Computed values

OH-terminated amorphous SiO₂ (4.1 OH nm⁻²), reaction O-H* + Ru(tmm)(CO)3 → O-Ru(CO)3(tmm·H)* (Ru(tmm)(CO)3 = tricarbonyl(trimethylenemethane)ruthenium) at a full inhibitor layer of 2,2,6,6-tetramethyl-3,5-heptanedione (enol) (bound by Hthd + OH* → C11H19O2* + H2O; 1.4 per nm²), supercell area 1.45 nm², p_gas = 10 Pa | transition-state theory on r2SCAN+rVV10 (remark: not checked against measurements; an unconfirmed saddle; one patch of a glass that a learned potential made; the reference layer relaxed to a lower form; the slab has a lower form; with estimated vibrations) | Arrhenius activation energy at 250 °C, relative to the adsorbed state 1.97 eV | lg(A/s⁻¹) for the forward reaction of the adsorbed reactant, T = 250 °C 11.9 | decadic logarithm of the rate coefficient in s⁻¹ for reaction out of the adsorbed state at 250 °C -7.0 | base-10 logarithm of the reverse rate coefficient in s⁻¹ at 250 °C 4.5 | log10 of the site-normalized forward reaction rate in s⁻¹ at 250 °C, treating the reaction as irreversible -16.2